| Crystal | Space group | System | Method | Remark | Result |
|---|---|---|---|---|---|
| W3SiGe5 | C2 | [001]–[010] shear strain: +5.4% | r2SCAN | - | mean nearest-neighbour (NN) spacing 2.593 Å; min. Ge–1NN distance 2.587 Å; maximum distance from Ge to its first-shell neighbors 2.807 Å |
| SrAuF5 | P-1 | in the CaAuF5 lattice | PBEsol | - | mean nearest-neighbour (NN) spacing 1.984 Å; mean bond length between the Sr site and its 6 nearest neighbours 2.371 Å |
| Ba3SrHf4O12 | Amm2 | +3.6% biaxial strain in (001), no Poisson relaxation | PBEsol | - | mean nearest-neighbour (NN) spacing 2.262 Å; min. O–1NN distance 2.073 Å; maximum distance from O to its first-shell neighbors 2.152 Å |
| AuAlSe2 | I-42d | in the AgAlSe2 lattice | r2SCAN | - | mean nearest-neighbour (NN) spacing 2.472 Å; mean bond length between the Au site and its 4 nearest neighbours 2.642 Å |
| VMoSi2 | Pmm2 | on the lattice of TiMoSi2 | PBEsol | - | mean nearest-neighbour (NN) spacing 2.584 Å; mean bond length between the V site and its 12 nearest neighbours 2.738 Å |
| ordered Ge0.25Si0.75 | P-4m2 | +1.5% biaxial strain in (001), no Poisson relaxation | r2SCAN | - | mean nearest-neighbour (NN) spacing 2.393 Å; min. Si–1NN distance 2.385 Å; maximum distance from Si to its first-shell neighbors 2.418 Å |
| Sr2HfSe4 | Pbam | on the lattice of Sr2HfS4 | r2SCAN | - | mean nearest-neighbour (NN) spacing 2.705 Å; mean radius of the first coordination shell around the selenium site 2.652 Å |
| AuCl | I41/amd | +3% biaxial strain parallel to (001) | r2SCAN | doubtful | mean nearest-neighbour (NN) spacing 2.306 Å; min. Au–1NN distance 2.306 Å; maximum distance from Au to its first-shell neighbors 2.306 Å |
| SrRu2O6 | P-31m | [1-100]–[0001] shear strain: +0.75% | r2SCAN | - | mean nearest-neighbour (NN) spacing 1.995 Å; min. Sr–1NN distance 2.524 Å; maximum distance from Sr to its first-shell neighbors 2.547 Å |
| TiAgNiAl | F-43m | in the TiRhNiAl lattice | r2SCAN | - | mean nearest-neighbour (NN) spacing 2.590 Å; mean bond length between the Ag site and its 8 nearest neighbours 2.590 Å |
| Pb2Hg4Se3S3 | P1 | +3% biaxial strain in the (001) plane, other dimensions held | r2SCAN | - | mean nearest-neighbour (NN) spacing 2.635 Å; min. S–1NN distance 2.566 Å; maximum distance from S to its first-shell neighbors 3.173 Å |
| ordered Rb0.6Li0.4I | Immm | - | r2SCAN | - | mean nearest-neighbour (NN) spacing 3.199 Å; mean bond length between the Rb site and its 8 nearest neighbours 3.843 Å |
| chalcopyrite MgSiN2 | I-42d | +4.5% uniaxial strain along [110], other dimensions held | r2SCAN | - | mean nearest-neighbour (NN) spacing 1.852 Å; min. Si–1NN distance 1.763 Å; maximum distance from Si to its first-shell neighbors 1.774 Å |
| MgHg6Se5Te2 | R3m | -2.4% biaxial strain in (0001), no Poisson relaxation | r2SCAN | - | mean nearest-neighbour (NN) spacing 2.650 Å; min. Mg–1NN distance 2.531 Å; maximum distance from Mg to its first-shell neighbors 2.709 Å |
| MgBiSbF12 | P1 | +3% biaxial strain in (001), no Poisson relaxation | r²SCAN+D3(BJ) | - | mean nearest-neighbour (NN) spacing 1.942 Å; min. F–1NN distance 1.853 Å; maximum distance from F to its first-shell neighbors 2.071 Å |
| SrRuO3 | I4/mcm | [001] axis strained by +2%, remaining dimensions unchanged | r2SCAN | - | mean nearest-neighbour (NN) spacing 2.113 Å; min. O–1NN distance 1.983 Å; maximum distance from O to its first-shell neighbors 2.034 Å |